Calculated properties

Compound; Symmetry; Case; Method; Remark; Result
bare, unpassivated NiSi(010) (space group No. 62, Pnma setting, b shortest); -; "Cl atom (in Cl2Sn; bonded to Sn, and to 2 Ni of the surface) of reacted SnCl4 (split into Cl2Sn (on Ni and Si) and 2 × Cl (on Si)), adsorbate coverage of 0.89 per nm²"; r²SCAN ΔSCF on r²SCAN+rVV10 geometries; "its lab check passed, but had no case like this; the thin slab distorts; the surface is metastable, as it has a lower form; other products may be lower"; Cl 2p3/2 XPS peak position on a Fermi-referenced binding-energy scale calibrated with one measured line 198.20 eV
bare Si(100) p(2×2) surface with tilted dimers; -; N atom (bonded to 2 C and Al) of intact adsorbed Al(NMe2)3, adsorbate coverage of 0.85 per nm²; r²SCAN on r²SCAN+rVV10 geometries; -; "ground-state Bader charge of N -1.52 e; final-state Bader charge of N, including the core-hole charge -1.31 e; Bader electron gain ΔN of the adsorbate in response to core ionization (overestimates the transferred charge) 0.28"
monoclinic hafnium(IV) oxide; P2_1/c, no. 14; manganese substitutional on hafnium, charge -1, spin 2, about C1 symmetry, nucleus: Hf with 7 O at 2.04 to 2.27 Å, 3.3 Å from the atom with the most spin; r²SCAN on HSE06 geometries; -; atomic spin population (Voronoi partitioning) 0.006 electrons
electron-induced heterolytic cleavage HSO2 → SO2⁺ + H⁻ in the gas phase; -; -; B2GP-PLYP-D3(BJ)//ωB97X-D3(BJ); not checked against measurements; thermochemical onset at 0 K 12.43 eV
Ir_Sc in Al3Sc(111) (Al/Sc-terminated, site depth 0.2 Å); -; -; RPBE on rescaled rev-vdW-DF2 geometries; the same calculation in rev-vdW-DF2 missed its lab check on pure metals; "substitution energy E_sub (Ir on the Sc site, elemental solid reference states) 0.30 eV; energy change on moving the impurity to this site from an equivalent site 4.9 Å below the surface -0.87 eV"
SiICH2CHCH2 dissociation into CH2CHCH2 and SiI on the Si-terminated (011) surface of MnP-type RhSi (lattice axes b < a < c); -; -; RPBE//rev-vdW-DF2; -; reaction barrier measured from the adsorbed reactant 0.77 eV
dangling bond on a Si atom with two Si-Ge bonds and one Si-O bond near the interface of a HfO2/SiO2 gate stack on Si0.75Ge0.25(001) pseudomorphically strained to Si; -; 0.4 Å into the Si0.75Ge0.25 from interface 4, the lower (001) face of Si0.75Ge0.25 against SiO2, total charge 0, reaction: Si-H → bare Si + H in a nearby bond; r²SCAN + harmonic transition-state theory; "one path at one site in one model; the bonds that change differ from those named; only H's modes are counted; no tunnelling; the same calculation in HSE06 missed its lab check"; "forward-rate isotope ratio, H over D, at T = 125 °C 2.0; forward-rate isotope ratio, H over D, at T = 400 °C 1.7; reverse H/D kinetic isotope effect at 125 °C 2.1; reverse H/D kinetic isotope effect at 400 °C 1.7"
LiNbO3-type lithium metatantalate; -; titanium substitutional on tantalum; DFT-r2SCAN; this charge state isn't settled; "m_loc(Ti), q = +2, PAW-sphere projection -0.03 Bohr magnetons; m_loc(Ti), q = -2, PAW-sphere projection 0.68 Bohr magnetons"
wurtzite zinc monoxide; P6_3mc, no. 186; complex formed by a nitrogen substitutional on oxygen and a copper substitutional on zinc, charge +2, spin 1, about Cs symmetry, nucleus: O with 1 N at 1.36 Å and 2 Zn at 2.11 Å, 1.36 Å from the atom with the most spin; PBEsol on HSE06 geometries; -; "¹⁷O isotropic hyperfine coupling constant -6.13 MHz; electron–nuclear dipolar coupling constant T for ¹⁷O (A∥ = A_iso + 2T) -11.6 MHz; ¹⁷O NQCC -9.65 MHz; atomic spin population (Voronoi partitioning) 0.254 electrons"
HfO2 in the polar orthorhombic Pca2_1 structure with Al replacing 6.25% of the cations and O vacancies on 1.56% (compensating) and 1.56% (uncompensated) of the O sites; -; stress-free, Hf30Al2O62 SQS supercell, one configuration; DFT-HSE06; not checked against measurements; "isotropic aggregate bulk modulus, (K_V + K_R)/2 198 GPa; shear modulus (Voigt–Reuss–Hill average) 97 GPa"
CH3C(C)CH3(a) → CH3C(C)CH2(a) + H(a) on the Si-terminated (10-12) face of TaSi2; -; -; RPBE//rev-vdW-DF2; -; reaction barrier measured from the adsorbed reactant 0.84 eV
one Ag atom on defect-free freestanding single-layer 1H-TaS2; -; at the first-order saddle point of the penetration path; rev-vdW-DF2; -; ΔE_def(sheet) 5.22 eV
the gas-phase dissociation NI2 → NI + I; -; -; B2GP-PLYP-D3(BJ)//ωB97X-D3(BJ); not checked against measurements; dissociation energy at 0 K 1.27 eV
two-atom system of uncharged Ar and Br in free space; -; lowest electronic state found, unrestricted calculation; scalar-relativistic r²SCAN; -; "⟨S²⟩ at 1.8 Å 0.75; ⟨S²⟩ at 2 Å 0.75; ⟨S²⟩ at 2.2 Å 0.75; ⟨S²⟩ at 2.4 Å 0.75; ⟨S²⟩ at 2.6 Å 0.75; ⟨S²⟩ at 2.8 Å 0.75"
adsorbed Ta(CH3)3Cl2 + adsorbed H → adsorbed Ta(CH3)3Cl + adsorbed HCl on Al-terminated Al3Ta(110); -; -; rev-vdW-DF2; "this method puts whole depositions too far uphill; an adsorbed state has a lower form, perhaps behind a barrier"; ΔE_r (each adsorbed species calculated separately) -0.54 eV
reaction Ru(Me-amd)(CO)2* → Ru(Me-amd)(CO)* + CO* on Ru(10-15); -; Me-amd: N,N'-dimethylacetamidinate; rev-vdW-DF2; -; "d(Ru–C) at the transition state for the bond being cleaved 2.26 angstrom; imaginary frequency of the transition state (magnitude, rigid slab) 106 cm⁻¹; net adsorbate charge at the transition state from Bader analysis -0.83 e; ZPE correction to the forward barrier 0.00 eV"